Crystal & Method & Remark & Migration energy of the Ag–vacancy pair on Cu sites along [1-10] [eV] \\
\hline
intergranular diffusion of Ag along the Σ9 (221)[1-10] symmetric tilt boundary in fcc Cu & PBEsol & the same calculation in r2SCAN missed its lab check; may depend on the cell's width & 0.77 \\